First-principles data

Crystal; Symmetry; measured; Theory; Remark; Result
orthorhombic RbSi2O5H; No. 33; -; r2SCAN + SOC; -; "spin-splitting energy ΔE (VB) 1 meV; spin-splitting energy ΔE (CB) 0.00 meV"
MgSnSb; Cm; -; r2SCAN+rVV10; -; "avg. Bader charge (Mg) 1.53 e; avg. Bader charge (Sn) 0.11 e; avg. Bader charge (Sb) -1.65 e"
orthorhombic GaFe2ScC; No. 63; -; r2SCAN meta-GGA; -; "electric field gradient Vzz at Ga -7.82 ×10²¹ V/m²; ηQ(Ga) 0.36; magnitude of the Ga quadrupole coupling constant 32.3 MHz; position of the highest-frequency peak in the gallium NQR spectrum 16.5 MHz; electric field gradient Vzz at C -2.66 ×10²¹ V/m²; ηQ(C) 0.09"
tetragonal Y5Ge2Bi; No. 140; -; r2SCAN meta-GGA; -; "fractional change in magnetic moment per fractional change in volume 0.16; B 63.6 GPa"
Pd2Pt2Au3; C2/m; -; r2SCAN meta-GGA; -; "bare intraband plasma frequency ħω_p 4.88 eV; lowest of the three principal unscreened plasma energies 4.06 eV; LSPR quality factor −ε′/ε″ (λ = 633 nm) 0.73; opaque-surface solar absorptance α_sol 29 %; daylight transmittance of a 10 nm film 24 %; width of the hyperbolic region 0.00 eV"
hexagonal Ga2HgMg3Gd3; No. 189; -; r2SCAN meta-GGA; -; N(EF) with SOC 0.36 per eV per atom
B1 cesium iodide; -; CsI (Pm-3m): bulk modulus 12.2 GPa; r2SCAN+rVV10; -; bulk modulus 11 GPa
Sc3Ir2Sn3; P-62m; -; r2SCAN meta-GGA; -; "reflectivity (450 nm) 49 %; reflectivity (550 nm) 50 %; reflectivity (633 nm) 55 %; reflectivity (650 nm) 56 %"
Ta4V2Si5; Ibam; -; r2SCAN meta-GGA; -; "real part of the relative permittivity at 633 nm 2.5; imaginary relative permittivity (2nk) at 633 nm 19"
Nb3Te2Se4; P3m1; -; r2SCAN+rVV10; -; net magnetization 0.00 μ_B/atom
rhombohedral Cr2MnNiO6; No. 146; -; r2SCAN+U; -; "shear modulus μ 119 GPa; Young's modulus E 303 GPa; Poisson's ratio 0.27; density ρ 5.41 g cm⁻³; B 224 GPa; universal anisotropy factor AU 0.06"
Au4GaSn; C2/m; -; r2SCAN meta-GGA; -; resistivity–mean free path product along the worst axis 13.4 ×10⁻¹⁶ Ω m²
ScMgAu2Al2; P-3m1; -; r2SCAN meta-GGA; -; "reflectivity (450 nm) 48 %; reflectivity (550 nm) 49 %; reflectivity (633 nm) 54 %; reflectivity (650 nm) 54 %"
orthorhombic Zn2Pt; No. 62; -; r2SCAN meta-GGA; -; minimum platinum–zinc bond distance d_min 2.62 Å
tetragonal GaIn2Ag; No. 123; -; r2SCAN meta-GGA; -; "n(Ga 4s) per atom summed over filled states 1.4; EF-referenced center of mass of the occupied Ga 4s partial DOS -4.81 eV; n(Ga 4p) per atom summed over filled states 1.7; EF-referenced center of mass of the occupied Ga 4p partial DOS -3.92 eV"
hexagonal ReNbSi; No. 189; -; r2SCAN meta-GGA; -; N(EF) with SOC 0.71 per eV per atom
orthorhombic Sn7Ni2Y3; No. 65; -; r2SCAN meta-GGA; -; "n(Sn 5p) per atom summed over filled states 2.8; EF-referenced center of mass of the occupied Sn 5p partial DOS -3.36 eV"
cubic AgMg2; No. 227; -; r2SCAN meta-GGA; metallic, and in good metals electrons carry most of the heat; "B/G ratio 1.84; vl 4.80 km s⁻¹; transverse acoustic velocity 2.69 km s⁻¹; Debye velocity 3.00 km s⁻¹; Debye characteristic temperature 330 K; lower limit of lattice thermal conductivity 0.77 W/(m K)"
Cs2NpPuSe4; P2/m; -; r2SCAN+rVV10; -; formation energy from the elements -1.82 eV/atom
Sc4Np4O11; Pm; -; r2SCAN meta-GGA; -; "electron density-of-states effective mass 2.7 mₑ; effective density of states in the conduction band at room temperature 1.1e+20 cm⁻³; energy separation to the next conduction band of the same spin 0.20 eV; hole eff. mass 1.0 mₑ; hole DOS effective mass 1.2 mₑ; effective density of states for holes at room temperature 3.2e+19 cm⁻³"
cubic CaBa2SeO6; No. 225; -; r2SCAN meta-GGA; -; "11 component of the elastic stiffness tensor in Voigt notation 229 GPa; 12 component of the elastic stiffness tensor in Voigt notation 70.7 GPa; 44 component of the elastic stiffness tensor in Voigt notation 72.5 GPa"
monoclinic IrSnGaS2; No. 8; -; r2SCAN meta-GGA; -; "n(Ir 5d) per atom summed over filled states 8.0; occupied Ir 5d band center relative to the valence band maximum -2.25 eV; n(S 3p) per atom summed over filled states 4.5; occupied S 3p band center relative to the valence band maximum -3.99 eV"
rhombohedral La2AsTe; No. 166; -; r2SCAN+rVV10; -; "avg. Bader charge (La) 1.59 e; avg. Bader charge (As) -1.81 e; avg. Bader charge (Te) -1.36 e"
MnSiF6; P21/c; -; r2SCAN + SOC; -; "MCA constant 0.0096 MJ/m³; magnetic anisotropy ΔE 0.0059 meV per magnetic atom"